Simulation summary

r²SCAN+rVV10 predicts that the reaction O-SiMe(NMe2)2* + H2O → O-SiMe(NMe2)(OH)* + HNMe2 (co-reactant's ligand exchange; following O-H* + SiMe(NMe2)3 → O-SiMe(NMe2)2* + HNMe2; the grafted Si is bonded to one O of the surface) on (101) surface of α-cristobalite SiO2 with 4.9 Q³ silanols per nm² (cell area 1.63 nm²) (remark: not checked against measurements; the by-product is still bonded) has a reaction energy ΔE_r before product desorption, referenced to the separated reactants of 0.06 eV.
r²SCAN gives interstitial H in amorphous In-Sn oxide (In:Sn = 5:1) (charge -1, with H bonded to In at 1.81 Å, In at 1.94 Å, and 2.60 Å from the nearest O) (remark: a learned potential made the glass; this method's wavenumbers just missed their lab check) a largest harmonic wavenumber of the hydrogen vibrations of 1615 1/cm and a Bader charge of H of -0.40 e.
r²SCAN gives Ga on the Mg site in MgO [Fm-3m] (spin magnetic moments of 0 and 1 μB in charge states +1 and 0, respectively) (remark: one charge is never the lowest (negative U); such values missed their lab check) a lattice relaxation energy in charge state +1, starting from the relaxed structure of charge state 0 of 1.75 eV, a S_HR in charge state +1, from the geometry of charge state 0 of 24, an effective phonon energy ħΩ in charge state +1, along the +1/0 configuration coordinate of 71 meV, an effective phonon energy ħΩ in charge state 0, along the +1/0 configuration coordinate of 62 meV and an emission linewidth at 0 K for hole capture by the 0 charge state of 0.84 eV.
PBEsol ΔSCF on r²SCAN+rVV10 geometries gives an N atom (bonded to 2 C and Hf) of intact adsorbed Hf(NEtMe)4 on clean TiN(100) (at a coverage of 0.56/nm²) (remark: its lab check passed, but had no case like this; the hole is probably overscreened in this small cell; a charge-transfer final state, so the main line may lie higher) a N 1s BE (vs. E_F, one-point calibration to experiment) of 398.74 eV and a N 1s core-level shift with respect to the substrate line of 1.30 eV.
r²SCAN predicts that heavily doped GaAs (F-43m) with 3.12% substitution of Ga by Tl ([Tl] = 6.9×10²⁰ cm⁻³) (without spin-orbit coupling, periodic arrangement of neutral dopant atoms, undoped bulk r2SCAN cell dimensions) (remark: the same calculation in HSE06 missed its lab check) has a calculated ΔE_g on doping (host-like band edges) of -0.040 eV.
r²SCAN predicts that an O atom (bonded to 3 In; 3.17 Å from the defect) at interstitial H (charge -1; as a hydroxyl; nearest metals In at 2.6 Å, In at 2.7 Å, In at 2.7 Å, In at 2.9 Å and In at 2.9 Å) in amorphous In2O3 (a-In2O3) (remark: such values missed their lab check; a learned potential made the glass; metals trap two of the electrons, and in HSE06 such forms are almost never as stable as charge +1; includes a lasting rearrangement of the glass) has a ¹⁷O QCC (C_Q) of 4.23 MHz and an asymmetry parameter η of the electric field gradient tensor of 0.85.
HSE06 on r²SCAN geometries predicts that a Ga atom (neighbours O at 1.85, 1.85 and 1.89 Å; H at 1.57 Å; nearest metal Ga at 2.97 Å; 1.57 Å from the defect) at interstitial H (charge -1; as H on metal; nearest metals Ga at 1.6 Å, Ga at 1.8 Å, Ga at 2.8 Å, Ga at 2.8 Å and Ga at 3.0 Å) in amorphous Ga2O3 (remark: such values missed their lab check; a learned potential made the glass; usually not the lowest form at this charge; includes a lasting rearrangement of the glass; the sign means little, as η is near 1) has a C_Q(⁷¹Ga) of 9.9 MHz and an asymmetry parameter η of the electric field gradient tensor of 0.92.
r²SCAN with semicore states predicts that a Zn atom (bonded to 4 O at 1.88 to 2.28 Å) in amorphous Ga-Zn-O with Ga:Zn = 1:1 (no defects, quench #4) (remark: such values missed their lab check; a learned potential made the glass) has a ⁶⁷Zn quadrupole coupling constant (C_Q) of 35.6 MHz.
LAK on r²SCAN geometries gives an In atom (bonded to 4 O and 1 H; to 5 O without the defect; 1.92 Å from the defect) at an O vacancy with one H 3.2 Å away (charge -1; as H on metal; the missing O was bonded to 3 In and 1 Ga; the metals nearest to the vacant site are Zn at 1.4 Å, In at 1.8 Å, In at 2.3 Å, Ga at 3.0 Å and Ga at 3.5 Å) in low-density amorphous structure of InGaZnO4 at 5.53 grams per cubic centimetre (remark: such values missed their lab check, which had only other elements; a learned potential made the glass; metals trap two of the electrons, and in HSE06 such forms are almost never as stable as charge +1; includes a lasting rearrangement of the glass; the sign means little, as η is near 1) a ¹¹⁵In NQCC (C_Q) of 233 MHz.
HSE06 at r²SCAN's lattice gives Mg on Si's site next to interstitial C in 4H-SiC [P63mc] (4H polytype, charge -1, Cs symmetry, local vibrational mode: the only one, mainly a stretch of C-C) a harmonic vibrational wavenumber of 1876 1/cm.
r²SCAN-D4/SMD//B3LYP-D4 predicts that the aqueous cleavage of the Ti-N bond of Ti(OOH)(OH)2-NHTi(OH)3 (a cluster model of titanium nitride in peroxide) by HF2⁻ (3 further explicit waters, etchant at 1 mol/L, a path on which the metal first binds the new group) (remark: this method missed its lab check; a structure keeps a stray imaginary mode; rough, as its top isn't a saddle; the metal has fewer neighbors than in many solids, so may react far more easily than its film; the metal may hold too few waters; ωB97M-V's barriers on metals are below measured ones; forms with a further bridge, which can be much lower, were left out) has an overall free-energy barrier ΔG‡ (25 °C, largest climb from the reactants or any earlier minimum) of 14.2 kJ mol⁻¹ and a log10 of the Eyring rate constant per bond (s⁻¹) at 25 °C and 1 M etchant of 10.3.
DD-r²SCAN + one-dimensional multiphonon theory with HSE06 coupling gives Bi on the Ga site in zinc-blende GaAs (spin magnetic moments of 1 and 0 μB in charge states +1 and 0, respectively) (remark: other routes probably dominate; such values missed their lab check badly, and real capture can be far faster) an electron-capture cross section of the +1 charge state at 300 K, direct multiphonon process of 5.4e-20 cm².
RPBE//rev-vdW-DF2 predicts that CHCC(a) → CCC(a) + H(a) on RuAl(110)-Al/Ru (remark: not checked against measurements) has an energy of reaction with all species adsorbed separately of 0.24 eV.
HSE06 gives a V_O–F complex near the m-HfO2(001)/a-SiO2 interface (d = 5.9 Å from interface 1 into m-HfO2) (remark: one site in one model; not checked against measurements) a binding energy (positive if bound) relative to interstitial F 3.4 Å into the monoclinic HfO2 (Fermi level at the VBM of monoclinic HfO2) of 4.07 eV, a binding energy (positive if bound) relative to interstitial F 3.4 Å into the monoclinic HfO2 (Fermi level at mid-gap of monoclinic HfO2) of 4.07 eV and a binding energy (positive if bound) relative to interstitial F 3.4 Å into the monoclinic HfO2 (Fermi level at the CBM of monoclinic HfO2) of 0.31 eV.
r²SCAN+rVV10//rev-vdW-DF2 predicts that Si2Cl6 adsorbed on Si-terminated PtSi(011) (axes b < a < c) precovered with 3.8 CH3 per nm² (1.58 nm² cell) (remark: the same calculation in rev-vdW-DF2 missed its lab check on clean surfaces) has an energy of adsorption (negative = exothermic) of -0.63 eV and a change in E_ads with respect to the pristine surface (positive = less strongly bound) of -0.07 eV.
r²SCAN with semicore states predicts that an In atom (bonded to 6 O at 2.07 to 2.26 Å) in amorphous oxide with a metal composition of In:Ga:Zn = 3:2:1 (no defects, quench #8) (remark: such values missed their lab check, which had only other elements; a learned potential made the glass) has a ¹¹⁵In NQCC (C_Q) of 161 MHz.
PBEsol on HSE06 geometries predicts that Mn on Ga's site next to Si on Ga's site in wurtzite GaN [P63mc] (charge 0, spin 5/2, about Cs symmetry, nucleus: Si with 4 N at 1.74 to 1.79 Å, part of the defect, 3.18 Å from the atom with the most spin) (remark: the isotropic part lacks core polarization) has an isotropic hyperfine interaction with the ²⁹Si nucleus of -3.50 MHz and a ²⁹Si anisotropic hyperfine parameter b (with A∥ = a + 2b) of -0.47 MHz.
r²SCAN+rVV10 gives a neutral 180-degree domain wall in single-layer SiSe with the SnS structure (wall initially centred on an upper-metal row, two walls per 10-cell supercell) (remark: not checked against measurements; the wall may be at a saddle, and functionals differ widely) a domain wall energy (negative if stripe domains are favored) of 274.08 meV/Å, a DW thickness via the steepest gradient between neighbouring rows of 3.8 Å and a maximum polar displacement between domain walls normalized to the single-domain value of 1.07.
rev-vdW-DF2 gives I atom adsorbed on Rh(111) at an I precoverage of 5.0 nm⁻² (supercell area of 1.01 nm²) a shortest I-Rh distance (adsorbate I, surface Rh) of 2.66 Å.
LAK on r²SCAN geometries gives an In atom (bonded to 5 O at 2.11 to 2.17 Å) in amorphous oxide with a metal composition of In:Ga:Zn = 3:1:1 (no defects, quench #8) (remark: such values missed their lab check, which had only other elements; a learned potential made the glass; the sign means little, as η is near 1) a ¹¹⁵In NQCC (C_Q) of -130 MHz.
r²SCAN+rVV10 predicts that a wurtzite AlN(0001) thin-film capacitor with its top and bottom Pt(111) electrodes shorted together (8 cation planes thick, fcc Pt strained to fit the film, abrupt single-domain model, with 2/3 N added for each outermost cation at its top interface, polarized away from the top interface, at the interface that the polarization points away from) (remark: not checked against measurements; an electrode reconstructed) has an areal density of N-N bonds of 8.0 per nm², a shortest length of N-N bonds of 1.12 Å and a mean length of N-N bonds of 1.19 Å.
r²SCAN ΔSCF on r²SCAN+rVV10 geometries gives a surface Co atom (bonded to 7 Si, and to I of the adsorbate; 0.5 Å below the adsorbate-free surface's top heavy atom; one of 3 alike) beside reacted SiI4 (split into I2Si (on Co and Si) and 2 × I (on Co and Si)) on Si-terminated bare CoSi2(111) surface (outermost trilayer Si-Co-Si) (at a coverage of 0.91/nm²) (remark: its lab check passed, but had no case like this; its calibration, in a metal, may not carry over; other products may be lower) a Co 2p3/2 BE (vs. E_F, one-point calibration to experiment) of 778.42 eV.
r²SCAN predicts that an In atom (neighbours O at 2.10, 2.13, 2.17 and 2.20 Å; H at 1.87 Å; nearest metal Ga at 3.24 Å; 1.86 Å from the defect) at an O vacancy holding one H (charge +1; as H on metal; the missing O was bonded to 3 In and 1 Zn; nearest metals In at 2.2 Å, In at 2.5 Å, Zn at 2.5 Å, In at 2.5 Å and In at 3.0 Å) in amorphous oxide with a metal composition of In:Ga:Zn = 1:3:6 (remark: not checked against measurements; a learned potential made the glass; without the cell's charged background, about 0.2 eV higher per unit of positive charge; with the core hole its sign may differ) has an initial-state contribution to the In 1s binding energy shift from the average over In atoms in the defect-free film of 0.52 eV and an In 1s binding energy shift without final-state effects, relative to the same atom in the absence of the defect of 0.23 eV.
PBEsol gives a single Pd adatom at a densely packed step edge of Ta(110) (remark: the same calculation in r2SCAN+rVV10 missed its lab check on metal adatoms) a ΔE_ads at the bottom of the step, from the free atom (negative for exothermic adsorption) of -5.779 eV.
HSE06 on r²SCAN+rVV10 geometries gives HfO2 (Pca2₁) doped with Ti at 12.5% of the cation sublattice (in-plane lattice fixed to the polar phase's (001) plane at 0% biaxial strain, most stable orientation of this phase, one Hf28Ti4O64 special quasirandom structure) (remark: not checked against measurements) a calculated bandgap (counting any defect levels) of 4.6 eV.
RPBE//rev-vdW-DF2 gives the reaction CoO(EtCp)* → Co(EtCp)* + O* on Co(0001) a forward barrier E_a,fwd, referenced to the adsorbed reactant of 0.49 eV.
LAK on r²SCAN geometries gives an In atom (bonded to 6 O; to 5 O without the defect; 2.55 Å from the defect) at interstitial H (charge -1; as a hydroxyl; nearest metals Ga at 2.4 Å, In at 2.5 Å, In at 2.6 Å, Ga at 2.6 Å and Ga at 2.8 Å) in amorphous In-Ga-O with In:Ga = 1:1 (remark: such values missed their lab check, which had only other elements; a learned potential made the glass; it may ionize in a larger cell; metals trap two of the electrons, and in HSE06 such forms are almost never as stable as charge +1; includes a lasting rearrangement of the glass) a ¹¹⁵In NQCC (C_Q) of 165 MHz.
binary-encounter-Bethe (BEB) theory on G0W0 levels//ωB97X-D3(BJ) gives gaseous AlCl(OH) (name: chloro(hydroxo)aluminium) (remark: this method missed its lab check) a peak electron-impact total ionization cross section (TICS) of 8.42 Å².
harmonic transition-state theory on optB88-vdW//rev-vdW-DF2 predicts that Co(tmeda)Cl2* + AlCl3* → Co(tmeda)Cl* + AlCl4* on the Al/Co-terminated CoAl(110) surface (tmeda: tetramethylethylenediamine) (remark: the same calculation in rev-vdW-DF2 missed its lab check on barriers; the program warned about an electronic state; a lower minimum lies just before the saddle; only an estimate, as no saddle converged; further bonds break past the saddle) has a log10 of the forward reaction rate per site in s⁻¹ at unit coverages and 200 °C of 6.7, a log10 of the forward reaction rate per site in s⁻¹ at unit coverages and 300 °C of 7.4 and a log10 of the forward reaction rate per site in s⁻¹ at unit coverages and 400 °C of 8.0.
r²SCAN on r²SCAN+rVV10 geometries predicts that intact adsorbed SiF4 on hydroxylated anatase TiO2(001), with 4.7 terminal OH per nm² (coverage 0.78 per nm²) (remark: the real surface's full reconstruction is left out) has a vacuum-level shift upon adsorption (vs. the adsorbate-free surface) of 0.17 eV.
r²SCAN-D4/SMD//B3LYP-D4 gives the breaking of the Ga-O bond in a cluster model of Ga2O3, GaF2(H2O)-OGa(OH)2(H2O), by aqueous H2O2 along a pathway that preserves the latter's O-O bond (1 M etchant, 3 more waters treated explicitly, bond from the metal to the incoming group forms first) (remark: this method missed its lab check; the change with temperature is unreliable; the metal has fewer neighbors than in many solids, so may react far more easily than its film; the metal may hold too few waters; ωB97M-V's barriers on metals are below measured ones; forms with a further bridge, which can be much lower, were left out) a log10 of the Eyring rate constant per bond (s⁻¹) at 80 °C and 1 M etchant of 7.0.
r²SCAN gives vacancy-mediated Nb diffusion in IrAl [Pm-3m] (occupying the Al lattice site, associated with a missing Al atom) a net atomic charge of Nb from Bader analysis, lowest-energy state of 1.60 e, a m_Nb, lowest-energy state of 0 Bohr magnetons, a relaxation volume in the lowest-energy state of 0.5 Å3, a shortest Nb-Ir distance in the lowest-energy state of 2.59 Å and a shortest Nb-Al distance in the lowest-energy state of 3.02 Å.